Simulation summary

With DFT-r2SCAN, we obtain for orthorhombic CaLiSb [Pnma] an electric field gradient V_zz at Li of 0.024 ×10²¹ V/m², a η of the EFG at Li of 0.53, an abs(C_Q) for Li of 0.023 MHz, a highest Li NQR frequency of 0.012 MHz, an electric field gradient V_zz at Ca of 1.04 ×10²¹ V/m² and a η of the EFG at Ca of 0.30. Calculations on Cs2Ca2BiAs [P4mm] with r²SCAN+rVV10 yield a valence-band separation E_v1 − E_v2 of 0.00 eV. Calculations on tetragonal Ca5Si2Bi [I4/mcm] with DFT-r2SCAN yield an average atomic basin volume of calcium from Bader analysis of 16.5 Å3, an average atomic basin volume of silicon from Bader analysis of 39.5 Å3 and an average atomic basin volume of bismuth from Bader analysis of 59.1 Å3. Calculations on Zr2NiGeSi [C2/m] with DFT-r2SCAN yield an average atomic basin volume of zirconium from Bader analysis of 14.8 Å3, an average atomic basin volume of nickel from Bader analysis of 14.4 Å3, an average atomic basin volume of germanium from Bader analysis of 17.7 Å3 and an average atomic basin volume of silicon from Bader analysis of 20.5 Å3. Calculations on Tl2TcCl4F2 [C2/m] with r²SCAN+rVV10 yield an average Tl Bader charge of 0.82 e, an average Tc Bader charge of 1.96 e, an average Cl Bader charge of -0.56 e and an average F Bader charge of -0.69 e. Calculations on RbNa4Br5 [C2/m] with r²SCAN + SOC yield a valence-band spin splitting of 0.00 meV, a linear-in-k valence-band spin-splitting parameter of 0.00 eV Å, a SOC-induced conduction-band spin splitting of 0.00 meV and a linear spin-splitting coefficient of the conduction band of 0.00 eV Å. Calculations on monoclinic Ni8VB2 [C2/m] with DFT-r2SCAN yield a volume-normalized absorption cross section of a small nanosphere in water (400–700 nm) of 13 μm²/μm³ and a volume-normalized absorption cross section of a small nanosphere in water (700–1350 nm) of 3.2 μm²/μm³. Calculations on orthorhombic Nb4CsCl11 [Pmma] with DFT-r2SCAN yield a shear modulus of elasticity of 13.3 GPa, a Young's modulus of 33.2 GPa, a transverse contraction ratio of 0.25, a density of 3.79 g cm⁻³, an inverse volume compressibility of 16.4 GPa and an elastic anisotropy index Aᵁ of 4.6. With DFT-HSE06, we obtain for orthorhombic FeNaK2O3 [Cmme] a theoretical direct band gap of 4.00 eV. With DFT-r2SCAN, we obtain for Ti3Rh4Ga [Pmma] an Im ε_inter at ħω = 0.5 eV of 67, an Im ε_inter at ħω = 0.75 eV of 44, an Im ε_inter at ħω = 1 eV of 34, an Im ε_inter at ħω = 1.25 eV of 29, an Im ε_inter at ħω = 1.5 eV of 25 and an Im ε_inter at ħω = 2 eV of 17. Calculations on cubic AmScRa2O6 [Fm-3m] with DFT-r2SCAN yield an O 2p orbital occupancy per atom of 4.9 and a centroid of the occupied O 2p PDOS (E_VBM = 0) of -2.15 eV. Calculations on Ho5Re2O12 [C2/m] with DFT-r2SCAN yield a Re site magnetic moment without 4f moments of 0.23 μB. Calculations on cubic Fe6MgSc12 [Im-3] with DFT-r2SCAN yield a Sc 3d projected DOS at the Fermi level (states/eV per Sc atom) of 0.97 and a Fe 3d projected DOS at the Fermi level (states/eV per Fe atom) of 0.60. With DFT-HSE06, we obtain for monoclinic Pu2TlK3S6 [C2/m] a theoretical band gap of 0.80 eV. With DFT-r2SCAN, we obtain for BaCuAl2 [Cmcm] a Ba 5d projected DOS at the Fermi level (states/eV per Ba atom) of 0.66, a Cu 3d projected DOS at the Fermi level (states/eV per Cu atom) of 0.096 and an Al 3p projected DOS at the Fermi level (states/eV per Al atom) of 0.44. With DFT-r2SCAN, we obtain for cubic Cr4NbTi [F-43m] a CIE L* of 85, a CIELAB a* (+ red, − green) of -1, a b* coordinate in CIELAB colour space of 4 and a C* (CIELAB color) of 4.